First-principles data

We ran r2SCAN+rVV10 on Si(nPr)Cl3 adsorbed on α-cristobalite SiO2(101) with 4.9 single silanols per nm² (0.61 intact molecules per nm²) and found that its Bader net charge on the adsorbed molecule or its fragments is 0.03 e and its VL shift upon adsorption is -0.04 eV.

When CH₂C(C)C(C)CH₂O on O/Ru(0001) at an O precoverage of 11.8 atoms/nm² (in-plane cell area 1.02 nm²) is calculated with rev-vdW-DF2, the net adsorbate charge (Bader partitioning of the electron density) is -0.94 e, the work function change upon adsorption, ΔΦ is -1.30 eV and the highest unscaled harmonic adsorbate frequency ω_max is 3156 cm-1.

We ran r2SCAN+rVV10 on Mo(110) with adsorbed Si₂H₆ and no other surface species or termination layer (0.89 intact molecules per nm²) (remark: partly dissociated, with a bond stretched by over 18%; at best metastable, as a reacted form is lower in r2SCAN+rVV10; some Bader basins are ill defined) and found that its Bader net charge on the adsorbed molecule or its fragments is -1.10 e.

When CHCCHCHC on Ir(111) is calculated with rev-vdW-DF2, the net adsorbate charge (Bader partitioning of the electron density) is -0.50 e, the ΔΦ upon adsorption (1 adsorbate per 1.03 nm²) is -0.88 eV and the highest unscaled harmonic adsorbate frequency ω_max is 3094 cm-1.

When atomic N adsorbed on Rh(211) is calculated with rev-vdW-DF2, the net adsorbate charge (Bader partitioning of the electron density) is -0.70 e, the ΔΦ upon adsorption (1 adsorbate per 1.07 nm²) is 0.11 eV and the highest unscaled harmonic adsorbate frequency ω_max is 511 cm-1.

When SiH₄ adsorbed on the clean adatom–rest-atom reconstructed Si(111)-(2×2) surface (0.65 intact molecules per nm²) is calculated with r2SCAN+rVV10, the Bader net charge on the adsorbed molecule or its fragments is -0.02 e and the VL shift upon adsorption is -0.04 eV.

When Co(CH3N(CH2)CH2CH2N(CH3)CH3)Cl2 adsorbed on Al/Co-terminated CoAl(110) is calculated with rev-vdW-DF2, the net adsorbate charge (Bader partitioning of the electron density) is -1.19 e, the ΔΦ upon adsorption (1 adsorbate per 1.6 nm²) is -1.34 eV and the highest unscaled harmonic adsorbate frequency ω_max is 3058 cm-1.